MACE-MPA-0 (machine-learned potential) predicts that TlAgI2 (space group P4/mmm, #123) (remark: without LO-TO splitting) has a highest optical phonon frequency at Γ of 102 cm⁻¹.